formula, symmetry, system, theory, average volume per atom [Å³/atom]
ordered KTa0.5Nb0.5O3, R3m, at p = 4 GPa, r2SCAN meta-GGA, 12.5